Computed values

| compound | case | method | remark | result |
|---|---|---|---|---|
| bare, distorted (100) surface of cubic TaN | In atom (in Cl2In; bonded to 2 Cl, and to Ta of the surface) of reacted InCl3 (split into Cl2In (on Ta) and Cl (on Ta)), coverage 0.65 per nm² | RPBE ΔSCF on r2SCAN+rVV10 geometries | not checked against measurements; the thin slab distorts; the surface is metastable, as it has a lower form; the slab is probably too thin, so it may be 0.4 eV off; other products may be lower | In 3d5/2 BE shift from In with 3 bonded Cl neighbors in InCl3 vapor (WF of the adsorbate-free surface added) -5.58 eV |
| hydroxylated wurtzite ZnO(0001) (5.6 bridging OH/nm²) | In atom (in C4H10In; bonded to 2 C, and to 2 O of the surface) of the adsorbed product of the step O-H* + InEt3 → O-InEt2* + C2H6, coverage 0.92 per nm² | r2SCAN ΔSCF on r2SCAN+rVV10 geometries | not checked against measurements; the slab has an unscreened polarization field; the product may have lower forms | core-level In 3d5/2 binding-energy shift (relative to In bonded to 3 C in gaseous InEt3) -2.83 eV; initial-state part of the In 3d5/2 shift (relative to In bonded to 3 C in gaseous InEt3) -1.75 eV; final-state (screening) part of the In 3d5/2 shift (relative to In bonded to 3 C in gaseous InEt3) -1.08 eV |
| hydroxylated monoclinic ZrO2(-111), with 4.5 bridging OH per nm² | In atom (bonded to 3 C, and to O of the surface) of intact adsorbed InMe3, coverage 0.75 per nm² | r2SCAN ΔSCF on r2SCAN+rVV10 geometries | not checked against measurements; a bond of the surface opens | In 3d5/2 core-level shift vs. In bonded to 3 C in gas-phase TMIn -2.00 eV; ΔE_IS(In 3d5/2) relative to In bonded to 3 C in gaseous InMe3 -0.74 eV; final-state relaxation contribution to the In 3d5/2 XPS shift relative to In bonded to 3 C in the gas-phase InMe3 molecule -1.26 eV |
| (2×1)-reconstructed Ge(100) surface with each dimer atom capped by one H | In atom (in C2H6In; bonded to 2 C, and to Ge of the surface) of reacted InMe3 (split into C2H6In (on Ge) and CH3 (on Ge)), coverage 0.78 per nm² | r2SCAN ΔSCF on r2SCAN+rVV10 geometries | not checked against measurements; other products may be lower | In 3d5/2 core-level shift vs. In bonded to 3 C in gas-phase TMIn -1.19 eV; ΔE_IS(In 3d5/2) relative to In bonded to 3 C in gaseous InMe3 0.86 eV; final-state relaxation contribution to the In 3d5/2 XPS shift relative to In bonded to 3 C in the gas-phase InMe3 molecule -2.05 eV |